DFT results

SiO2 in a low-density amorphous state, one Xe atom by r2SCAN+rVV10 (remark: not checked against measurements; the glass is a bond-switching model) → incorporation energy at the lowest-energy site (relative to the isolated gas species, negative if bound, median of 5 supercells) -0.35 eV, energy of solution from the free gas into the most stable site, zero-point energy included (negative if bound, median of 5 simulation cells) -0.34 eV
a-SiN:H ([H] = 20 at.%, cell composition Si44N62H26), one HF molecule by PBE0-D3(BJ) on r2SCAN+rVV10 geometries (remark: not checked against measurements; the glass is a bond-switching model; for the intact gas, which may also react with the glass) → incorporation energy at the lowest-energy site (relative to the isolated gas species, negative if bound, median of 5 supercells) -0.69 eV
phosphosilicate glass (PSG) with P:Si = 1:8 (Si32P4O74 model), one Ar atom by PBE0-D3(BJ) on r2SCAN+rVV10 geometries (remark: not checked against measurements; the glass is a bond-switching model) → incorporation energy at the lowest-energy site (relative to the isolated gas species, negative if bound, median of 5 supercells) -0.20 eV
HfSiO4 glass, one Ne atom by r2SCAN+rVV10 (remark: not checked against measurements; a learned potential made the glass) → incorporation energy at the lowest-energy site (relative to the isolated gas species, negative if bound, median of 5 supercells) -0.16 eV, energy of solution from the free gas into the most stable site, zero-point energy included (negative if bound, median of 5 simulation cells) -0.15 eV